Calculations on FePt3Ni2 (Pmmm) with EAM (force field) yield a V/N of 13 Å³ per atom.

With PET-OMat-S (machine-learned potential), we obtain for AuScSSe (R3m, No. 160) a formation energy from the elements of -0.9 eV/atom.

Calculations on Pt₃PdGe₄ (Pm, No. 6) (+1% uniaxial strain along [010]) with DFT-r2SCAN yield a D(E) averaged from about 0.2 eV below to about 0.2 eV above EF of 0.247 states/eV per atom, an E(ε) − E(0) of 0.640 meV/atom and a longitudinal stress in uniaxial tension (+) or compression (−) of 1.291 GPa.

With RPBE, we obtain for CuBiPCl (R3m) (at 1 GPa) a V/N of 28 Å³ per atom.